formula; case; method; remark; energy relative to the preferred form with site symmetry 2/m [eV]; average distance from Nb to its nearest neighbors [Å]; shift of Nb away from its nominal lattice site [Å]; total magnetic moment per dopant [Bohr magnetons]
HfS2 (P-3m1) with 4.17% of the Hf sites occupied by Nb (6.2×10²⁰ cm⁻³); bulk layered crystal, periodic array of neutral dopants, at the undoped r2SCAN+rVV10 lattice, a competing form, site symmetry -3m; r2SCAN+rVV10; not checked against measurements; 0.080; 2.510; 0.00; 1